{"formula": "InGaZnO4 (amorphous, quench rate = 270 K/ps)", "case": "O atom (neighbours Ga at 1.85 Å (which has 3 O), Zn at 1.94 Å (4 O), In at 2.19 Å (6 O), Zn at 2.34 Å (4 O); 2.92 Å from the defect) at an O vacancy (charge +1; the missing O was bonded to 2 Ga and 1 Zn; nearest metals Ga at 1.8 Å, Ga at 2.0 Å, Zn at 2.5 Å, Zn at 3.1 Å and In at 3.3 Å)", "xc": "LAK on r2SCAN geometries", "remark": "not checked against measurements; a learned potential made the glass; this form is never the stable one in HSE06", "¹⁷O a_iso [MHz]": -25.6, "¹⁷O hyperfine principal value (smallest in magnitude) [MHz]": -17.9, "principal ¹⁷O HFCC (middle in magnitude) [MHz]": -18.0, "¹⁷O hyperfine principal value (largest in magnitude) [MHz]": -40.9}